First-principles data

When FeRh2Al3 (space group P4/mmm, #123) (+5.4% shear strain between [100] and [001]) is calculated with rSCAN, the DOS near EF (about ±0.2 eV) is 0.359 states/eV per atom.